Calculations on Fe2PdSb6 (space group P2_1/c, #14) with r²SCAN yield a maximum local moment m_max of 1.64 μ_B, a net magnetization of 0.00 T, a modulus of the electron spin polarization P(EF) of 0.00 % and an E(lowest non-FM order) − E(FM) of -53 meV per magnetic atom. With r2SCANh, we obtain for Mn4O5(OH)3 (space group Cm, #8) a maximum local moment m_max of 3.28 μ_B, a net magnetization of 0.09 T and an E(lowest non-FM order) − E(FM) of -35 meV per magnetic atom. Calculations on NbFe6Al5 (space group P2/m, #10) with r²SCAN yield a maximum local moment m_max of 2.24 μ_B, a net magnetization of 0.00 T, a modulus of the electron spin polarization P(EF) of 0.00 % and an E(lowest non-FM order) − E(FM) of -22 meV per magnetic atom. With r²SCAN, we obtain for TiIn2Sn (space group I4/mmm, #139) (remark: the magnetic order is undecided) a maximum local moment m_max of 0.42 μ_B, a net magnetization of 0.00 T, a modulus of the electron spin polarization P(EF) of 0.00 % and an E(lowest non-FM order) − E(FM) of 0.0 meV per magnetic atom. With r2SCAN+rVV10, we obtain for CoMnTe2 (space group P-4m2, #115) a maximum local moment m_max of 3.87 μ_B, a net magnetization of 0.00 T and an E(lowest non-FM order) − E(FM) of -136 meV per magnetic atom. With r²SCAN, we obtain for ZnWSiN4 (space group R3m, #160) (remark: the magnetic order is undecided) a maximum local moment m_max of 0.09 μ_B, a net magnetization of 0.04 T, a modulus of the electron spin polarization P(EF) of 47 % and an E(lowest non-FM order) − E(FM) of 4 meV per magnetic atom. With r²SCAN, we obtain for BaCa2LaMnFeNb2O12 (space group Cc, #9) a maximum local moment m_max of 3.96 μ_B, a net magnetization of 0.00 T and an E(lowest non-FM order) − E(FM) of -159.1 meV per magnetic atom. With r2SCAN+rVV10, we obtain for Bi4Fe2O9 (space group R3, #146) a maximum local moment m_max of 3.59 μ_B, a net magnetization of 0.00 T and an E(lowest non-FM order) − E(FM) of -264 meV per magnetic atom. With r²SCAN, we obtain for V3Cr5Ag2 (space group P4/mmm, #123) a maximum local moment m_max of 3.23 μ_B, a net magnetization of 0.26 T and a modulus of the electron spin polarization P(EF) of 53 %. Calculations on La2ZnNiS6 (space group Pc) with r2SCAN+rVV10 yield a maximum local moment m_max of 0.70 μ_B, a net magnetization of 0.00 T and a modulus of the electron spin polarization P(EF) of 0.00 %. Calculations on Ge3ReO8 (space group Pmn2_1, #31) with HSE06 yield a maximum local moment m_max of 1.30 μ_B and a net magnetization of 0.00 T. Calculations on nickel polonide (NiPo) (space group P4/nmm, #129) with r2SCAN+rVV10 yield a maximum local moment m_max of 0.43 μ_B, a net magnetization of 0.00 T, a modulus of the electron spin polarization P(EF) of 0.00 % and an E(lowest non-FM order) − E(FM) of -8 meV per magnetic atom. Calculations on BiRuO4 (space group Pbcn) with r²SCAN yield a maximum local moment m_max of 1.34 μ_B, a net magnetization of 0.00 T and an E(lowest non-FM order) − E(FM) of -165 meV per magnetic atom. Calculations on VCuSi (space group P-62m, #189) with r²SCAN yield a maximum local moment m_max of 1.64 μ_B, a net magnetization of 0.55 T, a modulus of the electron spin polarization P(EF) of 35 % and an E(lowest non-FM order) − E(FM) of 21 meV per magnetic atom. With r²SCAN, we obtain for CaMn3Ge (space group C2, #5) a maximum local moment m_max of 3.95 μ_B, a net magnetization of 0.00 T, a modulus of the electron spin polarization P(EF) of 0.00 % and an E(lowest non-FM order) − E(FM) of -149 meV per magnetic atom. With r²SCAN, we obtain for TaFe4Si (space group Cmc2_1, #36) a maximum local moment m_max of 2.99 μ_B, a net magnetization of 1.34 T, a modulus of the electron spin polarization P(EF) of 23 % and an E(lowest non-FM order) − E(FM) of 73 meV per magnetic atom. Calculations on Li8Mn3Ge4O15 (space group Cm, #8) with HSE06 (remark: the magnetic order is undecided) yield a maximum local moment m_max of 3.92 μ_B, a net magnetization of 0.17 T and an E(lowest non-FM order) − E(FM) of -167 meV per magnetic atom. Calculations on AlNb4O10 (space group P4_2/mnm, #136) with r²SCAN (remark: the magnetic order is undecided) yield a maximum local moment m_max of 0.21 μ_B, a net magnetization of 0.07 T, a modulus of the electron spin polarization P(EF) of 86 % and an E(lowest non-FM order) − E(FM) of 0.0 meV per magnetic atom. Calculations on Ti4In3B2 (space group P4/mmm, #123) with r²SCAN (remark: the magnetic order is undecided) yield a maximum local moment m_max of 0.33 μ_B, a net magnetization of 0.14 T, a modulus of the electron spin polarization P(EF) of 18 % and an E(lowest non-FM order) − E(FM) of 0.0 meV per magnetic atom. With r²SCAN, we obtain for LaV2Cu2 (space group I4/mmm, #139) a maximum local moment m_max of 1.91 μ_B, a net magnetization of 0.00 T, a modulus of the electron spin polarization P(EF) of 0.00 % and an E(lowest non-FM order) − E(FM) of -183 meV per magnetic atom. With r²SCAN, we obtain for Mn2CoSi3 (space group P3, #143) (remark: the magnetic order is undecided) a maximum local moment m_max of 2.33 μ_B, a net magnetization of 0.69 T, a modulus of the electron spin polarization P(EF) of 63 % and an E(lowest non-FM order) − E(FM) of 2 meV per magnetic atom. With r²SCAN, we obtain for SrMoC (space group Cmm2, #35) (remark: the magnetic order is undecided) a maximum local moment m_max of 0.05 μ_B, a net magnetization of 0.00 T and a modulus of the electron spin polarization P(EF) of 6 %. Calculations on VMnH4 (space group P4/mmm, #123) with r²SCAN yield a maximum local moment m_max of 3.23 μ_B, a net magnetization of 0.00 T, a modulus of the electron spin polarization P(EF) of 0.00 % and an E(lowest non-FM order) − E(FM) of -70 meV per magnetic atom. Calculations on YMnNiSi2 (space group P4/nmm) with r²SCAN yield a maximum local moment m_max of 3.33 μ_B, a net magnetization of 0.00 T, a modulus of the electron spin polarization P(EF) of 0.00 % and an E(lowest non-FM order) − E(FM) of -40 meV per magnetic atom.